Q: What does r²SCAN+rVV10, averaged at 300 K give for In2Te2Se (space group Cc)?
A: The ⟨mh*⟩ is 0.68 m0.

Task: estimate the r²SCAN, averaged at 300 K result for cubic Lu3InO6 (space group Ia-3, No. 206).
Answer: ⟨mh*⟩ 6.69 m0